| Compound | observed | Method | Spin moment of Mn [μB] |
|---|---|---|---|
| cubic TlMnCl3 | TlMnCl3 (phase not stated): ordered moment 4.7 μB (for Mn, 77 K) | LAK | 4.43 |